Calculated properties

ωB97X-D3(BJ) gives the W(OH)Cl4 + H2O → W(OH)2Cl3 + HCl TS (protolysis, gas phase) (doublet path) an interatomic distance R(H-Cl) of the incipient bond of 1.42 Å and a BO_Mayer(H–Cl) of the forming bond of 0.69. ωB97X-D3(BJ) predicts that the MoH3Cl + H2 → MoH4 + HCl TS (protolysis, gas phase) (triplet path) has an interatomic distance R(H-Cl) of the incipient bond of 1.29 Å and a BO_Mayer(H–Cl) of the forming bond of 0.92. ωB97X-D3(BJ) predicts that the Sn(NH2)Cl3 + NH3 → Sn(NH2)2Cl2 + HCl TS (protolysis, gas phase) (singlet path) has an interatomic distance R(H-Cl) of the incipient bond of 1.45 Å and a BO_Mayer(H–Cl) of the forming bond of 0.68. ωB97X-D3(BJ) predicts that the transition state of the gas-phase protolysis GeCl4 + CH3CH(CH3)OH → GeCl3OCH(CH3)2 + HCl (singlet path) has an interatomic distance R(H-Cl) of the incipient bond of 1.62 Å and a BO_Mayer(H–Cl) of the forming bond of 0.45. ωB97X-D3(BJ) gives the SiHCl3 + PH3 → PH2SiHCl2 + HCl TS (protolysis, gas phase) (singlet path) an interatomic distance R(H-Cl) of the incipient bond of 1.78 Å and a BO_Mayer(H–Cl) of the forming bond of 0.28. ωB97X-D3(BJ) gives the transition state of the gas-phase protolysis RhCl3 + (CH3)2NNH2 → Rh(CH3N(CH3)NH)Cl2 + HCl (singlet path) an interatomic distance R(H-Cl) of the incipient bond of 1.43 Å and a BO_Mayer(H–Cl) of the forming bond of 0.70. ωB97X-D3(BJ) predicts that the reactant complex of the gas-phase protolysis NiClI + HI → NiI2 + HCl (triplet) has a H–Cl distance (bond formed in the reaction) of 3.26 Å and a H–Cl Mayer BO (bond made in the reaction) of 0.00. ωB97X-D3(BJ) predicts that the VOCl3 + HI → VOCl2I + HCl TS (protolysis, gas phase) (singlet path) has an interatomic distance R(H-Cl) of the incipient bond of 1.69 Å and a BO_Mayer(H–Cl) of the forming bond of 0.30. ωB97X-D3(BJ) gives the transition state of the gas-phase protolysis Mo((CH3)3CN)2Cl2 + N2H4 → Mo((CH3)3CN)2(NH2NH)Cl + HCl (singlet path, step 2 of 2) a H–Cl distance (bond formed in the reaction) of 1.29 Å and a H–Cl Mayer BO (bond made in the reaction) of 0.93. ωB97X-D3(BJ) predicts that the gas-phase reaction NiHCl + H2 → NiH2 + HCl has a d(H–Cl) of the new bond in the second product of 1.28 Å and a Mayer bond order of the new H-Cl bond in the second product of 0.99. ωB97X-D3(BJ) predicts that the gas-phase protolysis RuCl4 + HI → RuCl3I + HCl has a d(H–Cl) of the new bond in the second product of 1.28 Å and a Mayer bond order of the new H-Cl bond in the second product of 0.99. ωB97X-D3(BJ) predicts that the SiCl(CH3)3 + PH3 → CH3Si(CH3)2PH2 + HCl TS (protolysis, gas phase) (singlet path, step 2 of 2) has a H–Cl distance (bond formed in the reaction) of 1.92 Å and a H–Cl Mayer BO (bond made in the reaction) of 0.21. ωB97X-D3(BJ) gives the Ta(CH3)3Cl2 + CH3OH → Ta(CH3O)(CH3)3Cl + HCl TS (protolysis, gas phase) (singlet path) an interatomic distance R(H-Cl) of the incipient bond of 1.50 Å and a BO_Mayer(H–Cl) of the forming bond of 0.59. ωB97X-D3(BJ) predicts that the BCl3 + HBr → BBrCl2 + HCl TS (protolysis, gas phase) (singlet path) has an interatomic distance R(H-Cl) of the incipient bond of 1.56 Å and a BO_Mayer(H–Cl) of the forming bond of 0.45. ωB97X-D3(BJ) predicts that the reactant complex (RC) of the protolysis Ni(CH3O)Cl(g) + CH3OH(g) → Ni(CH3O)2(g) + HCl(g) (triplet) has a H–Cl distance (bond formed in the reaction) of 2.95 Å and a H–Cl Mayer BO (bond made in the reaction) of 0.02. ωB97X-D3(BJ) predicts that the TS of the gas-phase protonolysis MoOCl4 + CH3C(O)OH → MoO(CH3C(O)O)Cl3 + HCl (singlet path) has an interatomic distance R(H-Cl) of the incipient bond of 1.29 Å and a BO_Mayer(H–Cl) of the forming bond of 0.95. ωB97X-D3(BJ) predicts that the reactant complex (RC) of the protolysis YCl3(g) + HCOOH(g) → Y(HCOO)Cl2(g) + HCl(g) (singlet) has a H–Cl distance (bond formed in the reaction) of 2.04 Å and a H–Cl Mayer BO (bond made in the reaction) of 0.18.